Calculated properties

[ωB97M-V//r²SCAN+rVV10] AlMe2Cl adsorbed on α-cristobalite SiO2(101) with 4.9 OCH3 per nm², coverage 0.61 per nm², reacted: split into AlCH3Cl (on O) and C2H6 (with CH3 from the surface, unbound), 1 Al-C bond opened (remark: not checked against measurements; counts from the monomer, though the vapour can be largely dimers; other products may be lower): adsorption energy with surface reaction, referenced to the gas-phase molecule (exothermic negative) = -3.35 eV
[rev-vdW-DF2//r²SCAN+rVV10] SiH3 on a Si(100)-(2×1) slab whose dimers each hold one OH and one H, with all OH on the same side of the row, coverage 0.85 per nm², reacted: SiOH4 (with OH from the surface, unbound) (remark: not checked against measurements; other products may be lower): adsorption energy with surface reaction, referenced to the gas-phase molecule (exothermic negative) = -1.03 eV